Calculations on AgSnSb in F-43m (+0.75% uniaxial strain along [001]) with DFT-LDA (remark: without LO-TO splitting) yield a top zone-centre optical mode of 116 cm-1. With r2SCAN meta-GGA, we obtain for Ga5P3As2 in R3m (remark: without LO-TO splitting) a top zone-centre optical mode of 382 cm-1.